Computed values

compound  symmetry  case  method  theoretical band gap after filling with lithium [eV]
LuCu6O8Cl  #225  -  r2SCAN  0.00
GdCu6O8I  Fm-3m  -  r2SCAN  0.00
CuFeCl6  R3  element: Li  r2SCAN+rVV10  1.00
FeNbO4  C2/m  -  r2SCAN+U  1.37